Computed values

tetragonal Ag₂AuGe₂Si₃P₆ (I4̄2m), temperature: 900, bands: hse06, carriers: holes, doping: 19 | phonons at Γ and the response to a field (r2SCAN) | static permittivity, as AMSET was given it: 20.1 | polar phonon's effective energy: 16 meV
orthorhombic GaSiPN₄ (I2₁2₁2₁) | r2SCAN | volume: 10 Å³ per atom
orthorhombic BaAg₉ (Cmmm) | r2SCAN+rVV10 | density: 9.09 g/cm³ | energy above competing phases: 24 meV/atom | cohesive energy: 3.13 eV/atom | states at Fermi level: 0.31 per eV per atom
Sr2AuO3 (Cmcm) | r2SCAN with independent particles and HSE06's gap | Abbe number: 8.9 | spread of the onset of absorption between polarisations: 0.41 eV | electronic permittivity by independent particles: 5.10 | limiting solar efficiency of a film 500 nm thick: 3.5 % | absorption coefficient at 589 nm: 0.00 per μm
hexagonal LiMg₂Nb₃B₁₂ (P6/mmm), spin-orbit: if heavy | anisotropic Eliashberg theory in r2SCAN | superconducting temperature by anisotropic Eliashberg theory in r2SCAN, with any correction for spin-orbit coupling: 0.3 K
monoclinic InSbSe (Pm) | strained cells' stresses (r2SCAN+rVV10) | longitudinal modulus, as AMSET was given it: 36 GPa
orthorhombic Ti₃Ta₄W₁₂Ru₄Os₄Sn₃ (Cmmm) | r2SCAN | volume: 16 Å³ per atom
tetragonal V₂O₅ (P4/n) | r2SCAN | density: 3.41 g/cm³ | energy above competing phases: -67 meV/atom | cohesive energy: 5.84 eV/atom [observed: V2O5 (Pmmn): density 3.357 g/cm³, cohesive energy 5.56 eV per atom]
orthorhombic ReIrSi₄ (Cmce) | a learned potential, at 300 K with vibrations, on a structure that the potential relaxed and DFT didn't | volume at 300 K with vibrations by a learned potential: 14.32 Å³ per atom
RbYHf2O6 (C2/m) | r2SCAN0 | calculated least direct gap: 6.95 eV | density: 6.49 g/cm³ | energy above competing phases: 40 meV/atom
orthorhombic PrPa₂Ni₃ (Cmcm) | r2SCAN | Fermi velocity: 2.48 10⁵ m/s
rhombohedral LuBiO₃ (R3̄) | HSE06 | calculated least direct gap: 3.91 eV | calculated band gap with spin-orbit coupling: 3.67 eV | density: 9.52 g/cm³ | energy above competing phases: 77 meV/atom
Sr2Al (C2/m), (401) surface | r2SCAN | surface energy: 0.4 J/m²
Ni2GeO4 (Fd-3m), start: r²SCAN | DFT (r2SCAN) | band gap of the r2SCAN run from which G0W0 starts: 2.37 eV
orthorhombic KTe₂ (Imm2) | r2SCAN+rVV10 | volume: 38 Å³ per atom
rhombohedral Na₄GaVO₄ (R3̄m), wavelength: 633, thickness: 10 | r2SCAN+U | least plasma energy over polarisations: 0.20 eV | ratio of the second-greatest to the greatest of the three principal plasma energies: 0.92 | width of the clear window above the lowest plasmon: 2.14 eV | reflectance at 633 nm: 56 % | plasmonic quality −ε1/ε2 at 633 nm: 0.00 | lightness L*: 71